DFT results

Pb₄Br₄I₃Cl (space group Cm) | rVV10 (remark: doubtful: the cell and its end members may not have kept one structure) | energy of mixing from PbBrI and PbBrCl in the P21/m structure 14.72 meV/atom
Pb₂Br₂ICl (space group Pm) | rSCAN (remark: doubtful: it includes the strain energy of another functional's geometry) | energy of mixing from PbBrI and PbBrCl in the P21/m structure 17.87 meV/atom
Pb₄Br₄ICl₃ (space group Cm) | PET-OMAD-S (machine-learned potential) (remark: doubtful: it includes the strain energy of another functional's geometry) | energy of mixing from PbBrI and PbBrCl in the P21/m structure 18.47 meV/atom